{"compound": "PbS", "space_group": "P6_3/mmc, #194", "system": "(11-20) surface plane, film thickness 4.1 Å", "lab value": "PbS (Fm-3m): ionisation energy = 5 eV (photoemission threshold)", "method": "PBEsol", "ionization energy [eV]": 4.82}
{"compound": "MgLaPd", "space_group": "P-62m, #189", "system": "(10-10) surface plane, film thickness 19.8 Å", "method": "r2SCAN", "computed band gap [eV]": 0.00}